Computed values

| Crystal | Space group | Case | Theory | VBM depth below vacuum [eV] |
|---|---|---|---|---|
| YBO3 (yttrium orthoborate) | Cmcm, No. 63 | (100) surface plane, terminated by YBO3 over O, from the bulk band edges | DFT (r2SCAN) | 6.47 |